copper cobalt gold oxide (CuCo₂AuO₄) [P-6m2] | r2SCAN+U | ρ_calc 8.80 g/cm3 | E_compound − E_competing phases 33 meV atom⁻¹
barium titanium oxide (BaTi₂O₅) [Cmcm] | TASK | computed offset of the lowest direct gap above the band gap from the TASK meta-GGA 0.09 eV
Sr₂LaAlGe₂O₉ [P3m1], wavelength: 248, thickness: 2000, diameter: 50, bias: 3, gap: HSE06, bands: semilocal | AMSET (on r2SCAN's bands) | μ_n (photodiode) 157.8 cm²/Vs | μ_h (photodiode) 10.5 cm²/Vs
Be₃GaAsTe₃ [P3m1] | r2SCAN+rVV10 | computed bandgap energy 1.57 eV